First-principles data

* N2O adsorbed on Pt(111): optB88-vdW//rev-vdW-DF2 (remark: the same calculation in rev-vdW-DF2 missed its lab check) adsorption energy ΔE_ads (exothermic negative) -0.22 eV, formation energy relative to NH3(g), H2O(g) and H2(g) 4.08 eV
* GeBr4/α-cristobalite SiO2(101), single-silanol density 4.9 nm⁻², coverage 0.61 per nm², intact: rev-vdW-DF2//r2SCAN+rVV10 (remark: the same calculation in r2SCAN+rVV10 missed its lab check) adsorbate binding energy Eb (more negative = stronger binding) -0.44 eV
* H2 on F-precovered Ir(111) (7.8 F/nm²), 1.03 nm² cell: rev-vdW-DF2 (remark: this method missed its lab check on clean surfaces; an adsorbed state may be short-lived) adsorption energy ΔE_ads (exothermic negative) -0.72 eV
* AlH2(N,N'-dimethylacetamidinato) on the (0001) surface of ruthenium, Me-amd: N,N'-dimethylacetamidinate: optB88-vdW//rev-vdW-DF2 (remark: the same calculation in rev-vdW-DF2 missed its lab check; some starts fell apart, so it may be short-lived) adsorption energy ΔE_ads (exothermic negative) -3.50 eV, formation energy referenced to solid Al and gas-phase CH4, NH3 and H2 0.33 eV
* dicobalt hexacarbonyl tert-butylacetylene adsorbed on hydroxylated monoclinic HfO2(-111), with 2.3 terminal OH and 2.3 bridging OH per nm², coverage 0.76 per nm², intact: HSE06-D3//r2SCAN+rVV10 (remark: not checked against measurements) adsorbate binding energy Eb (more negative = stronger binding) -1.22 eV
* SiH3OCH(CH2N(CH3)2)(CH3) on a δ-Ni2Si(100) surface with an outermost Ni layer (Miller indices for b < a < c): optB88-vdW//rev-vdW-DF2 (remark: the same calculation in rev-vdW-DF2 missed its lab check; some starts fell apart, so it may be short-lived) adsorption energy ΔE_ads (exothermic negative) -3.03 eV, formation energy relative to CH4(g), NH3(g), H2O(g), SiH4(g) and H2(g) 0.70 eV
* HCOOH adsorbed on the bare a-InGaZnO4 surface (a = amorphous), coverage 0.86 per nm², intact: ωB97M-V//r2SCAN+rVV10 (remark: not checked against measurements; one small patch, and a learned potential made the glass; at best metastable, as a reacted form is lower in r2SCAN+rVV10) adsorbate binding energy Eb (more negative = stronger binding) -1.43 eV
* MoCl3 on the Mo/Si-terminated (110) surface of tetragonal MoSi2: r2SCAN+rVV10//rev-vdW-DF2 (remark: the same calculation in rev-vdW-DF2 missed its lab check) adsorption energy ΔE_ads (exothermic negative) -4.80 eV, formation energy w.r.t. Mo(s) + HCl(g) + H2(g) -4.11 eV